Calculated properties

crystal & symmetry & method & result \\
\hline
Rb2LiNbS4 & P-1, triclinic & r2SCAN+rVV10 & mean Rb Bader volume 28.5 Å^3; mean Li Bader volume 3.7 Å^3; mean Nb Bader volume 14.4 Å^3; mean S Bader volume 36.9 Å^3 \\
C8H4Cl2N2S2 & P-1, triclinic & r2SCAN+rVV10 & mean C Bader volume 9.1 Å^3; mean H Bader volume 6.3 Å^3; mean N Bader volume 18.3 Å^3; mean S Bader volume 25.2 Å^3; mean Cl Bader volume 28.9 Å^3 \\
Sr12RhPd6 & R-3, rhombohedral & r²SCAN & mean Sr Bader volume 25.5 Å^3; mean Rh Bader volume 53.5 Å^3; mean Pd Bader volume 52.1 Å^3 \\
C10H14B2Cl4N2O4Pt & P-1 & r2SCAN+rVV10 & mean N Bader volume 13.4 Å^3; mean H Bader volume 4.1 Å^3; mean Pt Bader volume 21.4 Å^3; mean B Bader volume 2.0 Å^3; mean C Bader volume 10.8 Å^3; mean O Bader volume 18.5 Å^3 \\
La6NTe5 & C2/m, monoclinic & r2SCAN+rVV10 & mean La Bader volume 24.4 Å^3; mean N Bader volume 19.5 Å^3; mean Te Bader volume 41.0 Å^3 \\
MgMo2O5 & Cmcm, orthorhombic & r2SCAN+U & mean Mg Bader volume 4.9 Å^3; mean Mo Bader volume 11.3 Å^3; mean O Bader volume 14.6 Å^3 \\
RuSb4 & C2/c, monoclinic & r2SCAN+rVV10 & mean Ru Bader volume 19.8 Å^3; mean Sb Bader volume 27.9 Å^3 \\
C11H14N2O5 & P-1, triclinic & r2SCAN+rVV10 & mean C Bader volume 8.9 Å^3; mean H Bader volume 6.5 Å^3; mean O Bader volume 15.4 Å^3; mean N Bader volume 10.8 Å^3 \\
SrRh2Cu4 & I4/mmm, tetragonal & r²SCAN & mean Sr Bader volume 15.8 Å^3; mean Rh Bader volume 17.9 Å^3; mean Cu Bader volume 13.7 Å^3 \\
Mg4ZnSn3 & P4/mmm, tetragonal & r²SCAN & mean Mg Bader volume 7.7 Å^3; mean Zn Bader volume 31.6 Å^3; mean Sn Bader volume 37.9 Å^3 \\
BiCoSe2 & R-3m, rhombohedral & r²SCAN & mean Bi Bader volume 32.5 Å^3; mean Co Bader volume 10.2 Å^3; mean Se Bader volume 23.8 Å^3 \\
Cs3InO3 & C2/m & r2SCAN+rVV10 & mean Cs Bader volume 33.6 Å^3; mean In Bader volume 15.9 Å^3; mean O Bader volume 18.4 Å^3 \\